An O atom (bonded to 2 In and 2 Ga; 3.04 Å from the defect) at an O vacancy holding one H (charge +1; as H on metal; the missing O was bonded to 2 In and 1 Ga; nearest metals In at 2.0 Å, In at 2.1 Å, Ga at 2.8 Å, In at 3.1 Å and Ga at 3.2 Å) in amorphous In-Ga oxide (In:Ga = 2:1) was studied in r²SCAN (remark: such values missed their lab check; a learned potential made the glass; includes a lasting rearrangement of the glass), where its ¹⁷O quadrupolar coupling constant C_Q equals 4.59 MHz and its electric field gradient asymmetry parameter equals 0.86.

An O atom (bonded to 4 In; 3.72 Å from the defect) at an O vacancy (charge 0; the missing O was bonded to 3 In; nearest metals In at 1.9 Å, In at 2.5 Å, In at 2.5 Å, In at 3.1 Å and In at 3.3 Å) in amorphous ternary oxide containing indium and zinc in a mole ratio of 5 to 1 was studied in r²SCAN (remark: such values missed their lab check; a learned potential made the glass; it may ionize in a larger cell), where its ¹⁷O quadrupolar coupling constant C_Q equals 2.18 MHz and its electric field gradient asymmetry parameter equals 0.61.

An O atom (bonded to 4 Zn at 1.91 to 2.08 Å) in amorphous ternary oxide containing indium and zinc in a mole ratio of 1 to 3 (quenched, defect-free, sample ID 3) was studied in HSE06 on r²SCAN geometries (remark: such values missed their lab check; a learned potential made the glass), where its ¹⁷O quadrupolar coupling constant C_Q equals -1.87 MHz.

Within HSE06 on r²SCAN geometries, an O atom (bonded to 1 In and 2 Ga at 1.83 to 2.22 Å) in amorphous InGaZnO4 with a low mass density of 5.53 g cm⁻³ (quenched, defect-free, sample ID 3) (remark: such values missed their lab check; a learned potential made the glass) is found to have a ¹⁷O quadrupolar coupling constant C_Q of 4.89 MHz.

Within LAK on r²SCAN geometries, an O atom (bonded to 1 In, 1 Ga and 2 Zn; to 1 In, 1 Ga and 1 Zn without the defect; 3.92 Å from the defect) at an O vacancy (charge 0; the missing O was bonded to 4 In; nearest metals In at 1.7 Å, In at 1.9 Å, In at 2.1 Å, In at 2.6 Å and Zn at 3.2 Å) in amorphous In-Ga-Zn oxide (In:Ga:Zn = 5:1:3) (remark: such values missed their lab check; a learned potential made the glass; it may ionize in a larger cell; the sign means little, as η is near 1) is found to have a ¹⁷O quadrupolar coupling constant C_Q of -3.22 MHz.

Within HSE06 on r²SCAN geometries, an O atom (bonded to 3 In and 1 Zn; 3.50 Å from the defect) at interstitial H (charge -1; as H on metal; nearest metals In at 1.8 Å, Zn at 1.8 Å, In at 3.0 Å, Zn at 3.1 Å and Zn at 3.2 Å) in amorphous indium gallium zinc oxide with an atomic ratio of In:Ga:Zn = 2:1:2 (remark: such values missed their lab check; a learned potential made the glass; usually not the lowest form at this charge) is found to have a ¹⁷O quadrupolar coupling constant C_Q of -2.27 MHz.

An O atom (of a hydroxyl; neighbours Ga at 1.98 Å (which has 4 O), Zn at 2.07 Å (5 O), Zn at 2.10 Å (4 O); H at 0.975 Å; 0.97 Å from the defect) at interstitial H (charge -1; as a hydroxyl; nearest metals Ga at 2.4 Å, Zn at 2.5 Å, Zn at 2.6 Å, Zn at 2.7 Å and Ga at 2.9 Å) in amorphous indium gallium zinc oxide with an atomic ratio of In:Ga:Zn = 1:3:6 was studied in HSE06 on r²SCAN geometries (remark: such values missed their lab check; a learned potential made the glass; metals trap two of the electrons, and in HSE06 such forms are almost never as stable as charge +1; includes a lasting rearrangement of the glass), where its ¹⁷O quadrupolar coupling constant C_Q equals -5.70 MHz and its electric field gradient asymmetry parameter equals 0.04.

An O atom (bonded to 3 In and 1 Zn at 1.97 to 2.37 Å) in amorphous indium gallium zinc oxide with an atomic ratio of In:Ga:Zn = 2:1:1 (quenched, defect-free, sample ID 3) was studied in LAK on r²SCAN geometries (remark: such values missed their lab check; a learned potential made the glass), where its ¹⁷O quadrupolar coupling constant C_Q equals 2.23 MHz.

An O atom (bonded to 2 Ga and 1 Zn; 2.50 Å from the defect) at an O vacancy holding two H (charge 0; as two H on metals; the missing O was bonded to 2 Ga and 1 Zn; nearest metals Ga at 1.9 Å, Ga at 2.0 Å, Zn at 2.2 Å, Ga at 3.1 Å and Ga at 3.2 Å) in amorphous indium gallium zinc oxide with an atomic ratio of In:Ga:Zn = 1:3:2 was studied in r²SCAN (remark: such values missed their lab check; a learned potential made the glass), where its ¹⁷O quadrupolar coupling constant C_Q equals -3.37 MHz and its electric field gradient asymmetry parameter equals 0.81.

An O atom (bonded to 3 Ga; 3.69 Å from the defect) at interstitial H (charge -1; as a hydroxyl; nearest metals Ga at 2.6 Å, Ga at 2.6 Å, In at 2.8 Å, Ga at 3.1 Å and Ga at 3.1 Å) in amorphous ternary oxide containing indium and gallium in a mole ratio of 1 to 5 was studied in r²SCAN (remark: such values missed their lab check; a learned potential made the glass; metals trap two of the electrons, and in HSE06 such forms are almost never as stable as charge +1), where its ¹⁷O quadrupolar coupling constant C_Q equals 3.29 MHz and its electric field gradient asymmetry parameter equals 0.51.

An O atom (bonded to 3 In; 3.05 Å from the defect) at interstitial H (charge -1; as H on metal; nearest metals Ga at 1.7 Å, In at 1.7 Å, Ga at 2.6 Å, In at 2.9 Å and In at 3.4 Å) in amorphous ternary oxide containing indium and gallium in a mole ratio of 3 to 1 was studied in HSE06 on r²SCAN geometries (remark: such values missed their lab check; a learned potential made the glass; usually not the lowest form at this charge; includes a lasting rearrangement of the glass), where its ¹⁷O quadrupolar coupling constant C_Q equals 5.29 MHz.

An O atom (bonded to 1 In and 2 Ga at 1.84 to 2.14 Å) in amorphous indium gallium zinc oxide with an atomic ratio of In:Ga:Zn = 2:3:1 (quenched, defect-free, sample ID 1) was studied in LAK on r²SCAN geometries (remark: such values missed their lab check; a learned potential made the glass), where its ¹⁷O quadrupolar coupling constant C_Q equals 5.49 MHz.

Within HSE06 on r²SCAN geometries, an O atom (bonded to 2 Ga and 1 Zn; 3.49 Å from the defect) at an O vacancy holding one H (charge -1; as H on metal; the missing O was bonded to 1 Ga and 3 Zn; nearest metals Zn at 1.7 Å, Zn at 1.8 Å, Zn at 2.3 Å, Ga at 2.8 Å and In at 3.5 Å) in amorphous indium gallium zinc oxide with an atomic ratio of In:Ga:Zn = 1:2:1 (remark: such values missed their lab check; a learned potential made the glass; metals trap two of the electrons, and in HSE06 such forms are almost never as stable as charge +1) is found to have a ¹⁷O quadrupolar coupling constant C_Q of 5.61 MHz.

An O atom (bonded to 2 Ga and 1 Zn at 1.81 to 1.94 Å) (the lower in coupling of 2 such) in amorphous ternary oxide containing gallium and zinc in a mole ratio of 5 to 1 (quenched, defect-free, sample ID 1) was studied in r²SCAN (remark: such values missed their lab check; a learned potential made the glass), where its ¹⁷O quadrupolar coupling constant C_Q equals -4.79 MHz and its electric field gradient asymmetry parameter equals 0.83.

An O atom (bonded to 1 In and 3 Zn at 1.92 to 2.15 Å) in amorphous indium gallium zinc oxide with an atomic ratio of In:Ga:Zn = 1:1:4 (quenched, defect-free, sample ID 2) was studied in r²SCAN (remark: such values missed their lab check; a learned potential made the glass), where its ¹⁷O quadrupolar coupling constant C_Q equals -3.35 MHz and its electric field gradient asymmetry parameter equals 0.35.

Within r²SCAN, an O atom (bonded to 4 In; 3.10 Å from the defect) at an O vacancy (charge +2; the missing O was bonded to 2 In, 1 Ga and 1 Zn; nearest metals Zn at 2.1 Å, In at 2.5 Å, In at 2.5 Å, Ga at 2.7 Å and In at 3.5 Å) in amorphous indium gallium zinc oxide with an atomic ratio of In:Ga:Zn = 3:1:1 (remark: such values missed their lab check; a learned potential made the glass; includes a lasting rearrangement of the glass) is found to have a ¹⁷O quadrupolar coupling constant C_Q of 5.58 MHz and an electric field gradient asymmetry parameter of 0.08.

An O atom (bonded to 2 In and 1 Ga; 3.31 Å from the defect) at interstitial H (charge -1; as H on metal; nearest metals Zn at 1.6 Å, In at 2.3 Å, In at 2.6 Å, Ga at 3.4 Å and In at 3.6 Å) in amorphous indium gallium zinc oxide with an atomic ratio of In:Ga:Zn = 2:2:1 was studied in HSE06 on r²SCAN geometries (remark: such values missed their lab check; a learned potential made the glass; usually not the lowest form at this charge), where its ¹⁷O quadrupolar coupling constant C_Q equals 4.72 MHz.

An O atom (bonded to 3 Ga; 2.84 Å from the defect) at an O vacancy (charge 0; the missing O was bonded to 1 In and 2 Ga; nearest metals Ga at 1.6 Å, Ga at 1.7 Å, In at 2.0 Å, Ga at 3.0 Å and Ga at 3.3 Å) in amorphous indium gallium zinc oxide with an atomic ratio of In:Ga:Zn = 1:4:1 was studied in LAK on r²SCAN geometries (remark: such values missed their lab check; a learned potential made the glass), where its ¹⁷O quadrupolar coupling constant C_Q equals 4.66 MHz.

An O atom (bonded to 3 Ga; 3.18 Å from the defect) at interstitial H (charge -1; as H on metal; nearest metals Ga at 1.5 Å, Ga at 3.0 Å, Ga at 3.1 Å, Ga at 3.1 Å and Ga at 3.2 Å) in amorphous Ga2O3 was studied in HSE06 on r²SCAN geometries (remark: such values missed their lab check; a learned potential made the glass; usually not the lowest form at this charge), where its ¹⁷O quadrupolar coupling constant C_Q equals 4.71 MHz.

Within r²SCAN, an O atom (bonded to 2 In and 2 Zn; 3.18 Å from the defect) at interstitial H (charge +1; as a hydroxyl; nearest metals Zn at 2.2 Å, Zn at 2.5 Å, In at 2.6 Å, In at 2.8 Å and In at 2.8 Å) in amorphous In-Ga-Zn oxide (In:Ga:Zn = 1:1:2) (remark: such values missed their lab check; a learned potential made the glass) is found to have a ¹⁷O quadrupolar coupling constant C_Q of -3.26 MHz and an electric field gradient asymmetry parameter of 0.61.

Within HSE06 on r²SCAN geometries, an O atom (bonded to 3 In; 3.66 Å from the defect) at interstitial H (charge -1; as a hydroxyl; nearest metals Ga at 2.2 Å, Zn at 2.2 Å, Ga at 2.5 Å, Zn at 2.6 Å and In at 3.1 Å) in amorphous indium gallium zinc oxide with an atomic ratio of In:Ga:Zn = 4:2:3 (remark: such values missed their lab check; a learned potential made the glass; metals trap two of the electrons, and in HSE06 such forms are almost never as stable as charge +1; includes a lasting rearrangement of the glass) is found to have a ¹⁷O quadrupolar coupling constant C_Q of 5.43 MHz.

Within r²SCAN with semicore states, an O atom (bonded to 4 In at 2.15 to 2.32 Å) in amorphous In-Ga-Zn oxide (In:Ga:Zn = 10:1:1) (defect-free, quenched sample 2) (remark: such values missed their lab check; a learned potential made the glass) is found to have a ¹⁷O quadrupolar coupling constant C_Q of 1.73 MHz.

Within r²SCAN, an O atom (bonded to 1 In and 3 Zn; 3.78 Å from the defect) at an O vacancy holding one H (charge +1; as H on metal; the missing O was bonded to 4 Zn; nearest metals Zn at 2.0 Å, Zn at 2.1 Å, Zn at 2.2 Å, Zn at 2.6 Å and Zn at 3.6 Å) in amorphous ternary oxide containing indium and zinc in a mole ratio of 1 to 5 (remark: such values missed their lab check; a learned potential made the glass; includes a lasting rearrangement of the glass) is found to have a ¹⁷O quadrupolar coupling constant C_Q of -2.28 MHz and an electric field gradient asymmetry parameter of 0.77.

Within LAK on r²SCAN geometries, an O atom (bonded to 1 In, 1 Ga and 2 Zn; 3.41 Å from the defect) at an O vacancy holding two H (charge 0; as two H on metals; the missing O was bonded to 2 In and 1 Ga; nearest metals Ga at 1.8 Å, In at 2.1 Å, In at 2.4 Å, Ga at 3.4 Å and Zn at 3.5 Å) in amorphous indium gallium zinc oxide with an atomic ratio of In:Ga:Zn = 3:1:2 (remark: such values missed their lab check; a learned potential made the glass) is found to have a ¹⁷O quadrupolar coupling constant C_Q of 1.95 MHz.